{"formula": "bare Mo(110) versus amorphous SiO2 with 4.1 OH per nm²", "case": "initial uptake of dicarbonyl(methylcyclopentadienyl)(nitrosyl)molybdenum after the inhibitor acetylacetone (enol) (100 Pa; a layer with a one-molecule gap in each cell wherever it stays), precursor at 10 Pa", "xc": "transition-state theory on rev-vdW-DF2//r2SCAN+rVV10 (no better than guessing on published processes)", "remark": "this method missed its lab check on sticking probabilities; first steps on ideal surfaces, not a film's selectivity; one patch of a glass that a learned potential made; the slab has a lower form; this approach missed its lab check on selectivity; uptake on Mo(110) may be too high", "base-10 logarithm of the uptake rate on Mo(110) relative to SiO2 at 150 °C": 15.3, "base-10 logarithm of the uptake rate on Mo(110) relative to SiO2 at 250 °C": 13.4, "base-10 logarithm of the uptake rate on Mo(110) relative to SiO2 at 350 °C": 12.0}